Calculated properties

KGaTi2O6 (Cmcm), (010) surface / DD-RSH-CAM, as a correction to r2SCAN+rVV10 / ionisation energy by DD-RSH-CAM 6.45 eV / electron affinity by DD-RSH-CAM -0.30 eV
SbO(SO₄)F (P2₁/c), (010) face / DD-RSH-CAM, as a correction to r2SCAN+rVV10 / ionisation energy by DD-RSH-CAM 13.04 eV / electron affinity by DD-RSH-CAM 7.21 eV
Na₆Nb₅SbF₃₆ (P1), (001) face / DD-RSH-CAM, as a correction to r2SCAN+rVV10 (remark: from the mean of two unlike faces) / ionisation energy by DD-RSH-CAM 15.66 eV / electron affinity by DD-RSH-CAM 3.57 eV
LiMgCd₄Zn₅InS₁₂ (P2/m), (001) face, against: water / DD-RSH-CAM, as a correction to r2SCAN+rVV10 / ionisation energy by DD-RSH-CAM 7.84 eV / electron affinity by DD-RSH-CAM 4.47 eV
RaBa(O₂)₂ (P2₁/m), (201) face / DD-RSH-CAM, as a correction to r2SCAN+rVV10 / ionisation energy by DD-RSH-CAM 5.76 eV / electron affinity by DD-RSH-CAM -1.12 eV
Mg₈SbP₃N₁₂ (Cm), (010) face, atoms: as cut / DD-RSH-CAM, as a correction to r2SCAN+rVV10 / ionisation energy by DD-RSH-CAM 4.41 eV / electron affinity by DD-RSH-CAM -0.41 eV